the study of adsorption in HSE06+D4 (starting from r2SCAN's structures) run on (010) pyroxene SrCoGe₂O₆ surface finished: adsorption energy of CO by HSE06+D4 = -0.16 eV, adsorption energy of H2O by HSE06+D4 = -0.82 eV, adsorption energy of CO less that of H2O by HSE06+D4 = 0.66 eV
the study of adsorption in HSE06+D4 (starting from r2SCAN+rVV10's structures) run on (100) orthorhombic In₃PS₃ surface (space group Pmn2₁) finished: adsorption energy of CO by HSE06+D4 = -0.45 eV
the study of adsorption in HSE06+D4 (starting from r2SCAN+rVV10's structures) run on (0001) rhombohedral Ag₆SbF₁₂ surface (space group R-3) finished: adsorption energy of CO by HSE06+D4 = -0.68 eV
the study of adsorption in HSE06+D4 (starting from r2SCAN's structures) run on (10-10) hexagonal Rb₃Mo₂Cl₉ surface (space group P6₃/mmc) finished: adsorption energy of CO by HSE06+D4 = -0.19 eV
the study of adsorption in HSE06+D4 (starting from r2SCAN's structures) run on (100) tetragonal LiCuAl₂Te₄ surface (space group I-4) finished: adsorption energy of CO by HSE06+D4 = -0.69 eV
the study of adsorption in HSE06+D4 (starting from r2SCAN's structures) run on (100) tetragonal Cu₂BeSnTe₄ surface (space group I-4), slab: large finished: adsorption energy of CO by HSE06+D4 = -0.72 eV
the study of adsorption in HSE06+D4 (starting from r2SCAN's structures) run on (110) chalcopyrite CuAlTe₂ surface finished: adsorption energy of CO by HSE06+D4 = -0.64 eV
the study of adsorption in HSE06+D4 (starting from r2SCAN's structures) run on Rb2Mo3O10 (space group C2/c), (110) surface finished: adsorption energy of CO by HSE06+D4 = -0.20 eV
the study of adsorption in HSE06+D4 (starting from r2SCAN+rVV10's structures) run on (11-20) rhombohedral Bi₃SbTe₆ surface (space group R3m), slab: large finished: adsorption energy of CO by HSE06+D4 = -0.25 eV
the study of adsorption in HSE06+D4 (starting from r2SCAN's structures) run on (001) monoclinic Hf₄C₃ surface (space group C2/c) finished: adsorption energy of CO by HSE06+D4 = -3.48 eV
the study of adsorption in HSE06+D4 (starting from r2SCAN+rVV10's structures) run on (010) monoclinic Li₂TlBr₅ surface (space group Cm) finished: adsorption energy of CO by HSE06+D4 = -0.40 eV
the study of adsorption in HSE06+D4 (starting from r2SCAN's structures) run on (110) tetragonal NaAgO surface (space group I4/mmm) finished: adsorption energy of CO by HSE06+D4 = -1.09 eV
the study of adsorption in HSE06+D4 (starting from r2SCAN's structures) run on (010) orthorhombic MgZn₂O₃ surface (space group Imm2) finished: adsorption energy of CO by HSE06+D4 = -0.48 eV
the study of adsorption in HSE06+D4 (starting from r2SCAN's structures) run on (10-10) trigonal Hf₅TiN₆ surface (space group P-3m1) finished: adsorption energy of CO by HSE06+D4 = -1.315 eV
the study of adsorption in HSE06+D4 (starting from r2SCAN's structures) run on Zn2AsI (space group I-42d), (110) surface finished: adsorption energy of CO by HSE06+D4 = -0.33 eV
the study of adsorption in HSE06+D4 (starting from r2SCAN+rVV10's structures) run on (10-12) hexagonal Rb₃TlAu₆Se₅ surface (space group P-62c), slab: large finished: adsorption energy of CO by HSE06+D4 = -0.18 eV
the study of adsorption in HSE06+D4 (starting from r2SCAN's structures) run on (010) monoclinic Bi₃Mn₂O₆Cl surface (space group P2/c) finished: adsorption energy of CO by HSE06+D4 = -0.17 eV
the study of adsorption in HSE06+D4 (starting from r2SCAN+rVV10's structures) run on (11-20) rhombohedral Zn₄TeSe₃ surface (space group R3m) finished: adsorption energy of CO by HSE06+D4 = -0.39 eV
the study of adsorption in HSE06+D4 (starting from r2SCAN+rVV10's structures) run on (010) monoclinic HgZn₂Te₃ surface (space group Cc) finished: adsorption energy of CO by HSE06+D4 = -0.32 eV
the study of adsorption in HSE06+D4 (starting from r2SCAN+rVV10's structures) run on (11-20) rhombohedral KTaCl₆ surface (space group R-3) finished: adsorption energy of CO by HSE06+D4 = -0.17 eV
the study of adsorption in HSE06+D4 (starting from r2SCAN's structures) run on (110) cubic Rb₂NaMoCl₆ surface (space group Fm-3m) finished: adsorption energy of CO by HSE06+D4 = -0.25 eV
the study of adsorption in HSE06+D4 (starting from r2SCAN+D4's structures) run on Bi4GeTe7 (space group P-3m1), (0001) surface finished: adsorption energy of CO by HSE06+D4 = -0.22 eV
the study of adsorption in HSE06+D4 (starting from r2SCAN's structures) run on (102) tetragonal Ga₄GeSb₂Te surface (space group I-42m) finished: adsorption energy of CO by HSE06+D4 = -0.41 eV
the study of adsorption in HSE06+D4 (starting from r2SCAN's structures) run on Heusler Ru2NbGa (space group Fm-3m), (110) surface finished: adsorption energy of CO by HSE06+D4 = -2.58 eV